First-principles data

formula & symmetry & theory & static permittivity behind the polarons \\
\hline
NaPb2BrF4 & P4/mmm & r²SCAN & 16.5 \\
NaBiTeO$_6$ & P312 & r²SCAN & 8.7 \\